PET-OMAD-S (machine-learned potential) run on Cu₃ScY₂ in P4/mmm, No. 123 finished: Hill-averaged shear modulus GH = 35.56 GPa, E_Hill = 92.55 GPa, second-order elastic constant C11 = 115.4 GPa, second-order elastic constant C12 = 58.48 GPa, second-order elastic constant C13 = 57.55 GPa, second-order elastic constant C33 = 120.9 GPa
PET-OMat-S (machine-learned potential) run on C₂LuTa in R3̄m, No. 166 finished: Hill-averaged shear modulus GH = 165.5 GPa, E_Hill = 397.3 GPa, second-order elastic constant C11 = 439.2 GPa, second-order elastic constant C12 = 104.0 GPa, second-order elastic constant C13 = 124.5 GPa, second-order elastic constant C33 = 406.5 GPa
PET-MAD-S 1.6+D3(BJ) (machine-learned potential) run on AlF₆KSn in P1, No. 1 (remark: doubtful) finished: Hill-averaged shear modulus GH = 20.15 GPa, E_Hill = 48.79 GPa, ν_VRH = 0.211, polycrystalline P-wave velocity = 3.673 km s⁻¹, polycrystalline transverse sound velocity = 2.224 km s⁻¹, θD^el = 307.1 K
GAM run on BiMg₃N in Pm3̄m, No. 221 finished: Hill-averaged shear modulus GH = 44.96 GPa, E_Hill = 109.2 GPa, second-order elastic constant C11 = 103.5 GPa, second-order elastic constant C12 = 43.98 GPa, second-order elastic constant C44 = 59.28 GPa, ν_VRH = 0.215
PET-OMat-S (machine-learned potential) run on Ga2Al2PSb3 in Fmm2 finished: Hill-averaged shear modulus GH = 31.69 GPa, E_Hill = 79.24 GPa, frequency of the highest optical mode at Γ in the computed cell = 381.1 cm⁻¹, ν_VRH = 0.250, estimated Vickers hardness (empirical correlation) = 4.786 GPa, polycrystalline P-wave velocity = 4.622 km s⁻¹
GGA-PBEsol run on As₄Ga₅Sb in I4̄m2, No. 119 finished: Hill-averaged shear modulus GH = 39.80 GPa, E_Hill = 99.16 GPa, second-order elastic constant C11 = 125.6 GPa, second-order elastic constant C12 = 23.18 GPa, second-order elastic constant C13 = 46.29 GPa, second-order elastic constant C33 = 101.9 GPa
SevenNet-l3i5 (machine-learned potential) run on Al5Bi2AsSe3 in Pmm2 finished: Hill-averaged shear modulus GH = 11.32 GPa, E_Hill = 29.93 GPa, frequency of the highest optical mode at Γ in the computed cell = 389.7 cm⁻¹, mixing energy relative to Al₅As₃Se₃ and Al₅Bi₃Se₃ in the Pmm2 structure = 37.41 meV atom⁻¹, ν_VRH = 0.322, polycrystalline P-wave velocity = 3.143 km s⁻¹
SevenNet-l3i5 (machine-learned potential) run on SnTiZr₂ in P4/mmm, No. 123 finished: Hill-averaged shear modulus GH = 25.80 GPa, E_Hill = 71.68 GPa, second-order elastic constant C11 = 129.2 GPa, second-order elastic constant C12 = 89.45 GPa, second-order elastic constant C13 = 99.23 GPa, second-order elastic constant C33 = 140.0 GPa